DFT results

Compound, Space group, System, Theory, Remark, Result, experiment
orthorhombic Ba2ZnS3, "Pnma, No. 62", -, r²SCAN+rVV10, -, Zn–S nearest-neighbor distance 2.31 Å; Ba–S nearest-neighbor distance 3.14 Å, -
modified spinel magnesium orthosilicate, -, -, DFT-r2SCAN, -, pressure coefficient of the highest-frequency mode 4.8 cm-1/GPa; γi of the highest-frequency mode 0.87; minimum of −∂ln ωi/∂ln V over modes with ωi ≥ 50 cm-1 0.3; bulk modulus 171 GPa, "bulk modulus 174 GPa (β, 298 K)"
hexagonal LiYGa4, "P-6m2, No. 187", p-type conduction, HSE06+SOC, -, maximum S²σ/τ at room temperature 2.4 ×10¹⁰ W/(m K² s); maximum S²σ/τ at 600 K 8.7 ×10¹⁰ W/(m K² s); maximum S²σ/τ at 900 K 16 ×10¹⁰ W/(m K² s), -
Sc10In3Te3, P-62m, -, DFT-r2SCAN, -, E_form -0.74 eV/atom, -
CrB-type NbB, Cmcm, -, DFT-r2SCAN, -, phonon contribution to the Helmholtz free energy (T = 50 K) 74 meV per atom; phonon contribution to the Helmholtz free energy (T = 100 K) 73 meV per atom; phonon contribution to the Helmholtz free energy (T = 200 K) 67 meV per atom; phonon contribution to the Helmholtz free energy (T = 298 K) 55 meV per atom; phonon contribution to the Helmholtz free energy (T = 600 K) -18 meV per atom; phonon contribution to the Helmholtz free energy (T = 1000 K) -170 meV per atom, -
cristobalite-type boron arsenate, "I-4, No. 82", p-type conduction, HSE06+SOC, -, thermopower S with 1e+18 carriers/cm³ at room temperature 753 μV/K; thermopower S with 1e+19 carriers/cm³ at room temperature 555 μV/K; thermopower S with 1e+20 carriers/cm³ at room temperature 359 μV/K; thermopower S with 1e+21 carriers/cm³ at room temperature 182 μV/K, -
monoclinic La2SiO4(CN2), "P21/c, No. 14", p-type conduction, r²SCAN+SOC, -, maximum S²σ/τ at room temperature 14 ×10¹⁰ W/(m K² s); maximum S²σ/τ at 600 K 27 ×10¹⁰ W/(m K² s); maximum S²σ/τ at 900 K 35 ×10¹⁰ W/(m K² s), -
CdZn3Te4, P-43m, -, r²SCAN+rVV10, -, mean phonon frequency ⟨ω⟩ for Cd atoms 103 1/cm; mean phonon frequency ⟨ω⟩ for Zn atoms 135 1/cm; mean phonon frequency ⟨ω⟩ for Te atoms 114 1/cm, -
tetragonal HoIrSi3, "I4mm, No. 107", -, DFT-HSE06, -, intrinsic electrical conductivity in the a direction divided by the relaxation time at room temperature 410 ×10¹⁸ per Ω m s; intrinsic electrical conductivity in the a direction divided by the relaxation time at 600 K 410 ×10¹⁸ per Ω m s; intrinsic electrical conductivity in the a direction divided by the relaxation time at 900 K 410 ×10¹⁸ per Ω m s; intrinsic σ/τ along c at room temperature 420 ×10¹⁸ per Ω m s; intrinsic σ/τ along c at 600 K 410 ×10¹⁸ per Ω m s; intrinsic σ/τ along c at 900 K 410 ×10¹⁸ per Ω m s, -
monoclinic FePO4·H2O, "C2/c, No. 15", -, r²SCAN+U, -, volume per atom 9.8 Å3/atom, -
galenobismutite (PbBi2S4), -, -, r²SCAN+rVV10, -, mean phonon frequency ⟨ω⟩ for Pb atoms 55 1/cm; mean phonon frequency ⟨ω⟩ for Bi atoms 73 1/cm; mean phonon frequency ⟨ω⟩ for S atoms 194 1/cm, -
monoclinic BaPt4As6, "C2/c, No. 15", at T = 600 K, DFT-r2SCAN, -, median mean free path of heat carriers 47 nm; median group velocity of heat-carrying phonons 2.1 km/s; median phonon lifetime (heat-carrying modes) 19 ps, -
cubic Ba6ZrO8, "Fm-3m, No. 225", -, DFT-r2SCAN, -, band center of the strongest IR absorption 143 1/cm; IIR of the strongest band 4600 km/mol; combined IR intensity of all vibrational modes 11744 km/mol; frequency of the highest polar LO mode 472 1/cm, -
"tetragonal chromium(II,III) oxide", "I41/amd, No. 141", at T = 300 K, r²SCAN+U, -, cutoff frequency for 50% of the phonon heat transport 62 1/cm; cutoff frequency for 90% of the phonon heat transport 222 1/cm, -
trigonal CaSiTeO6, "P312, No. 149", -, DFT-r2SCAN, signs depend on the cell's orientation, clamped-ion electro-optic coefficient r22 1.08 pm/V; clamped-ion electro-optic coefficient r41 0.00 pm/V, -
rhombohedral aluminium sulfide, "R-3c, No. 167", conduction electrons, r²SCAN+SOC, -, thermopower S with 1e+18 carriers/cm³ at 600 K -551 μV/K; thermopower S with 1e+19 carriers/cm³ at 600 K -354 μV/K; thermopower S with 1e+20 carriers/cm³ at 600 K -169 μV/K; thermopower S with 1e+21 carriers/cm³ at 600 K -68 μV/K, -